First-principles data

BiInTeS2 (space group #11) was studied in r²SCAN+rVV10, where its in-plane effective electron mass m*_e,∥ equals 0.37 m₀, its electron effective mass for density of states calculations equals 0.63 m₀, its N_c at 300 K equals 1.3e+19 cm^-3, its energy of the next conduction band above the lowest one equals 0.33 eV, its m_h* equals 0.73 m₀ and its effective hole mass in the layer plane equals 0.83 m₀. manganese iron chloride (MnFeCl6) (space group #12) was studied in r²SCAN+U+rVV10, where its in-plane effective electron mass m*_e,∥ equals 1.8 m₀, its electron effective mass for density of states calculations equals 3.2 m₀, its N_c at 300 K equals 1.4e+20 cm^-3, its separation between the lowest conduction band and the next one of the same spin equals 1.18 eV, its exchange splitting between the conduction band minima of the two spin channels equals 2.39 eV and its m_h* equals 1.5 m₀. CsC3N3Se3 (space group #15) was studied in r²SCAN+rVV10, where its in-plane effective electron mass m*_e,∥ equals 0.45 m₀, its electron effective mass for density of states calculations equals 7.9 m₀, its N_c at 300 K equals 5.6e+20 cm^-3, its energy of the next conduction band above the lowest one equals 0.00 eV, its m_h* equals 2.8 m₀ and its effective hole mass in the layer plane equals 1.9 m₀. Within r²SCAN+U+rVV10, magnesium cobalt bromide (MgCoBr4) (space group #12) is found to have an in-plane effective electron mass m*_e,∥ of 31 m₀, an electron effective mass for density of states calculations of 18 m₀, a N_c at 300 K of 2e+21 cm^-3, a separation between the lowest conduction band and the next one of the same spin of 0.45 eV, a m_h* of 1.2 m₀ and an effective hole mass in the layer plane of 0.91 m₀. Within r²SCAN+rVV10, C6H4BrHgNO2 (space group #15) is found to have an in-plane effective electron mass m*_e,∥ of 1.0 m₀, an electron effective mass for density of states calculations of 1.1 m₀, a N_c at 300 K of 2.8e+19 cm^-3, an energy of the next conduction band above the lowest one of 0.02 eV, a m_h* of 6.2 m₀ and an effective hole mass in the layer plane of 4.7 m₀. TlHCl4 (space group #15) was studied in r²SCAN+rVV10, where its in-plane effective electron mass m*_e,∥ equals 0.76 m₀, its electron effective mass for density of states calculations equals 0.92 m₀, its N_c at 300 K equals 2.2e+19 cm^-3, its energy of the next conduction band above the lowest one equals 0.25 eV, its m_h* equals 3.0 m₀ and its effective hole mass in the layer plane equals 2.1 m₀. anorpiment (arsenic(III) sulfide) was studied in r²SCAN+rVV10, where its in-plane effective electron mass m*_e,∥ equals 1.4 m₀, its electron effective mass for density of states calculations equals 2.1 m₀, its N_c at 300 K equals 7.5e+19 cm^-3, its energy of the next conduction band above the lowest one equals 0.16 eV, its m_h* equals 1.3 m₀ and its effective hole mass in the layer plane equals 1.8 m₀. Within r²SCAN+rVV10, LiAlP2Se6 (space group C2) is found to have an in-plane effective electron mass m*_e,∥ of 0.68 m₀, an electron effective mass for density of states calculations of 2.6 m₀, a N_c at 300 K of 1e+20 cm^-3, an energy of the next conduction band above the lowest one of 0.08 eV, a m_h* of 1.3 m₀ and an effective hole mass in the layer plane of 0.98 m₀. Within r²SCAN+U+rVV10, GeV2Br6 (space group C2/m) is found to have an in-plane effective electron mass m*_e,∥ of 0.73 m₀, an electron effective mass for density of states calculations of 1.1 m₀, a N_c at 300 K of 2.9e+19 cm^-3, a separation between the lowest conduction band and the next one of the same spin of 0.26 eV, a m_h* of 3.6 m₀ and an effective hole mass in the layer plane of 2.9 m₀. Au(O2)F (space group C2221) was studied in r²SCAN+rVV10, where its in-plane effective electron mass m*_e,∥ equals 0.96 m₀, its electron effective mass for density of states calculations equals 1.6 m₀, its N_c at 300 K equals 5.1e+19 cm^-3, its energy of the next conduction band above the lowest one equals 0.23 eV, its m_h* equals 2.0 m₀ and its effective hole mass in the layer plane equals 3.0 m₀. Within r²SCAN+rVV10, Al(HPO4)(H2PO4)·H2O (space group P21/c) is found to have an in-plane effective electron mass m*_e,∥ of 0.51 m₀, an electron effective mass for density of states calculations of 0.50 m₀, a N_c at 300 K of 8.9e+18 cm^-3, an energy of the next conduction band above the lowest one of 1.70 eV, a m_h* of 10 m₀ and an effective hole mass in the layer plane of 8.3 m₀. Within r²SCAN+U+rVV10, C6H8FeKN3O10 (space group P2/c) is found to have an in-plane effective electron mass m*_e,∥ of 4.2 m₀, an electron effective mass for density of states calculations of 3.2 m₀, a N_c at 300 K of 1.4e+20 cm^-3, a separation between the lowest conduction band and the next one of the same spin of 0.10 eV, a hole DOS mass m_dh of 18 m₀ and a N_V (300 K) of 2e+21 cm^-3. Within r²SCAN+rVV10, YPSe2S2 (space group P-1) is found to have an in-plane effective electron mass m*_e,∥ of 0.81 m₀, an electron effective mass for density of states calculations of 1.6 m₀, a N_c at 300 K of 5.2e+19 cm^-3, an energy of the next conduction band above the lowest one of 0.33 eV, a m_h* of 1.6 m₀ and an effective hole mass in the layer plane of 1.6 m₀. NaCaB5O6(OH)6·5H2O (space group P-1) was studied in r²SCAN+rVV10, where its in-plane effective electron mass m*_e,∥ equals 0.61 m₀, its electron effective mass for density of states calculations equals 0.61 m₀, its N_c at 300 K equals 1.2e+19 cm^-3, its energy of the next conduction band above the lowest one equals 1.06 eV, its m_h* equals 28 m₀ and its hole DOS mass m_dh equals 13 m₀. Within r²SCAN+rVV10, Ba(OH)Br·4H2O (space group #2) is found to have an in-plane effective electron mass m*_e,∥ of 0.45 m₀, an electron effective mass for density of states calculations of 0.49 m₀, a N_c at 300 K of 8.5e+18 cm^-3, an energy of the next conduction band above the lowest one of 1.79 eV, a m_h* of 7.3 m₀ and an effective hole mass in the layer plane of 5.0 m₀. Within r²SCAN+rVV10, sodium lead oxide (Na2Pb2O3) (space group #12) is found to have an in-plane effective electron mass m*_e,∥ of 0.67 m₀, an electron effective mass for density of states calculations of 1.3 m₀, a N_c at 300 K of 3.9e+19 cm^-3, an energy of the next conduction band above the lowest one of 1.38 eV, a m_h* of 1.5 m₀ and an effective hole mass in the layer plane of 4.5 m₀. tantalum iridium selenide (TaIrSe4) (space group #31) was studied in r²SCAN+rVV10, where its in-plane effective electron mass m*_e,∥ equals 0.66 m₀, its electron effective mass for density of states calculations equals 2.3 m₀, its N_c at 300 K equals 8.7e+19 cm^-3, its energy of the next conduction band above the lowest one equals 0.00 eV, its m_h* equals 2.3 m₀ and its effective hole mass in the layer plane equals 2.1 m₀. CrPSe2S2 (space group #12) was studied in r²SCAN+rVV10, where its in-plane effective electron mass m*_e,∥ equals 0.58 m₀, its electron effective mass for density of states calculations equals 1.2 m₀, its N_c at 300 K equals 3.2e+19 cm^-3, its separation between the lowest conduction band and the next one of the same spin equals 0.01 eV, its m_h* equals 1.0 m₀ and its effective hole mass in the layer plane equals 0.67 m₀. C5H9NO2PbS (space group #4) was studied in r²SCAN+rVV10, where its in-plane effective electron mass m*_e,∥ equals 1.2 m₀, its electron effective mass for density of states calculations equals 1.9 m₀, its N_c at 300 K equals 6.4e+19 cm^-3, its energy of the next conduction band above the lowest one equals 0.35 eV, its m_h* equals 1.6 m₀ and its effective hole mass in the layer plane equals 1.1 m₀. Within r²SCAN+rVV10, C10H7Cu3I2N2S (space group #12) is found to have an in-plane effective electron mass m*_e,∥ of 4.1 m₀, an electron effective mass for density of states calculations of 5.2 m₀, a N_c at 300 K of 2.9e+20 cm^-3, an energy of the next conduction band above the lowest one of 0.02 eV, a m_h* of 2.3 m₀ and an effective hole mass in the layer plane of 1.6 m₀. PdTeBrCl (space group P-1) was studied in r²SCAN+rVV10, where its in-plane effective electron mass m*_e,∥ equals 0.56 m₀, its electron effective mass for density of states calculations equals 1.1 m₀, its N_c at 300 K equals 3e+19 cm^-3, its energy of the next conduction band above the lowest one equals 0.00 eV, its m_h* equals 1.4 m₀ and its effective hole mass in the layer plane equals 1.4 m₀. PtSeS (space group #12) was studied in r²SCAN+rVV10, where its in-plane effective electron mass m*_e,∥ equals 0.44 m₀, its electron effective mass for density of states calculations equals 1.6 m₀, its N_c at 300 K equals 5e+19 cm^-3, its energy of the next conduction band above the lowest one equals 0.64 eV, its m_h* equals 1.2 m₀ and its effective hole mass in the layer plane equals 1.3 m₀. EuO(NO3) (space group #39) was studied in r²SCAN+rVV10, where its in-plane effective electron mass m*_e,∥ equals 11 m₀, its electron effective mass for density of states calculations equals 8.1 m₀, its N_c at 300 K equals 5.8e+20 cm^-3, its separation between the lowest conduction band and the next one of the same spin equals 0.06 eV, its exchange splitting between the conduction band minima of the two spin channels equals 2.48 eV and its m_h* equals 2.5 m₀. AgBr2Cl5 (space group P1) was studied in r²SCAN+rVV10, where its in-plane effective electron mass m*_e,∥ equals 0.74 m₀, its electron effective mass for density of states calculations equals 3.4 m₀, its N_c at 300 K equals 1.6e+20 cm^-3, its energy of the next conduction band above the lowest one equals 0.28 eV, its m_h* equals 2.1 m₀ and its effective hole mass in the layer plane equals 2.4 m₀.